DFT results

We ran DFT (PBEsol) on MgCdSn2O6 [R3] (+1% uniaxial strain along [1-100]) and found that its electron effective mass is 0.22 m_0.

When half-Heusler NiTiSi is calculated with DFT (PBE), the electron effective mass is 0.90 m_0.

When Cd3S2Se [Cm] (biaxial ε∥ = -2.25%, (100) plane) is calculated with TPSS, the electron effective mass is 0.12 m_0.

When Al2In4P3As3 [P3m1] is calculated with RPBE, the electron effective mass is 0.06 m_0.

When Mg4SnSeTe4 [R3m] is calculated with r2SCAN meta-GGA, the electron effective mass is 0.24 m_0.

We ran PW91 on CSi2O6 [C222] and found that its electron effective mass is 0.55 m_0.

When SnTiPbSrO6 [Pmm2] is calculated with RPBE (remark: doubtful), the electron effective mass is 1.70 m_0.

We ran r2SCAN meta-GGA on Cr4CdCoO8 [F-43m] (remark: not the ground state) and found that its electron effective mass is 1.81 m_0.

We ran PBE+D3(BJ) on CuLi2F4 [P21/c] (remark: doubtful) and found that its electron effective mass is 5.14 m_0.

When RbCl [Pm-3m] (biaxial ε∥ = -0.5%, (110) plane) is calculated with DFT (PBEsol), the electron effective mass is 0.36 m_0. In the lab, unstrained RbCl (Fm-3m) shows an electron mass of 1 m_e (polaron mass, low magnetic field, approximate, cyclotron resonance).

We ran DFT (PBEsol) on ordered Mg0.25Cd0.125Zn0.625O [Cm] (biaxial ε∥ = -1%, (001) plane) and found that its electron effective mass is 0.18 m_0.

When Al3YO6 [C2/m] (biaxial ε∥ = -3.6%, (001) plane) is calculated with r2SCAN meta-GGA, the electron effective mass is 0.47 m_0.

When Ga2Al2GeO8 [C2/m] is calculated with DFT (PBEsol), the electron effective mass is 0.32 m_0.

When ZnMg6S7 [R-3m] is calculated with DFT (PBE), the electron effective mass is 0.41 m_0.

We ran DFT (PBE) on ordered Hf0.25Zr0.75O2 [P-4m2] ((001)-plane biaxial strain: +3%, cell clamped out of plane) and found that its electron effective mass is 0.83 m_0.

When Ga4AlP5 [R3m] (-0.75% biaxial strain in the (0001) plane) is calculated with DFT-LDA, the electron effective mass is 0.38 m_0.